Within r2SCAN meta-GGA, CaFe2O6 [P-31m] is found to have a B_0 of 123 GPa.
Within RPBE, the (001) surface of BaPd2Zn2 [I4/mmm] (remark: on (001), next to Ba and Pd) is found to have a RPBE activation energy for O2* dissociation of 0.225 eV, a RPBE energy of the O2 dissociation transition state relative to the gas-phase molecule and clean surface of -2.93 eV and a RPBE dissociative adsorption energy of O2 (adjacent fragments) of -5.47 eV.